Simulation summary

formula; case; functional; remark; result
Ru(CO)5 adsorbed on the Al-terminated (100) face of RuAl after preadsorption of 6.2 CH3 species per nm²; in-plane cell area 1.61 nm²; r2SCAN+rVV10//rev-vdW-DF2; the same calculation in rev-vdW-DF2 missed its lab check on clean surfaces; "adsorption energy E_ads (negative = bound) -1.07 eV; adsorption energy relative to that on the clean surface (positive = destabilized) 1.23 eV"
α-cristobalite SiO2(101) with 4.9 single silanols per nm²; "band of the C-H stretch of CH bonded to two C and Hf (mixed with the O-H stretch of hydrogen-bonded OH bonded to Si; 11 modes per cell) at the reacting site after the step O-Hf(C5H5)2Cl* + H2O → O-Hf(C5H5)2(OH)* + HCl (earlier: HfCp2Cl2 binds at O-H and loses Cl as HCl), 1.6 nm² cell"; PBEsol; "another conformer than in r2SCAN+rVV10; the product may have lower forms"; mean bond distance of the stretching bonds 1.091 angstrom